## monoclinic Zn2Ge2P3Sb [C2]
hybrid DFT (HSE06) results
lowest optical-branch frequency at the BZ center (negative for an imaginary mode): 81.70 cm⁻¹

## trigonal BaInFeF6 [P3m1]
DFT (r2SCAN) results
lowest optical-branch frequency at the BZ center (negative for an imaginary mode): 45.34 cm⁻¹

## orthorhombic BeZn4SeTe4 [Imm2], +0.5% biaxial strain in the (100) plane
DFT (r2SCAN) results
lowest optical-branch frequency at the BZ center (negative for an imaginary mode): 46.16 cm⁻¹
ε_∞ (isotropic average): 7.398
long-wavelength index of refraction (isotropic average): 2.720

## rhombohedral In4Se3S [R3m], -1% biaxial strain in the (0001) plane
HSE06+D3(BJ) results
lowest optical-branch frequency at the BZ center (negative for an imaginary mode): 22.48 cm⁻¹